Na2VO3 (Pnma) / r2SCAN meta-GGA / total magnetic moment per atom 0.17 μB per atom